Formula	Symmetry	Method	Result
Ti11Mo10Al59	P2/m	r²SCAN	bulk modulus B 133 GPa
Y$_3$C$_2$	C2/m	r²SCAN	formation energy per atom -0.40 eV per atom
FePd$_7$	I4/mmm	r²SCAN	largest site-resolved magnetic moment 3.58 μB; magnetization 0.57 T; magnitude of the spin polarisation P at the Fermi energy 59 %; energy advantage of parallel spin alignment over the best alternative arrangement 47 meV per magnetic atom
NaCaLa$_4$Pt$_6$As$_6$	R$\bar{3}$	GGA-PBEsol	bulk modulus B 101 GPa
Mo3NH3	P-3m1	r²SCAN	magnetic moment per atom 0.00 Bohr magnetons per atom
Nb$_2$W$_3$Re$_3$N$_{12}$	P$\bar{6}$2m	GGA-PBEsol	density 11.13 g/cc; energy relative to competing phases -33 meV/atom; D(E$_F$) 0.28 per eV per atom
Fe8Co16Sn7B	Fm-3m	r²SCAN	volume per atom 12.8 Å^3/atom
Co3PtN	Cmcm	r²SCAN	volume per atom 11.2 Å^3/atom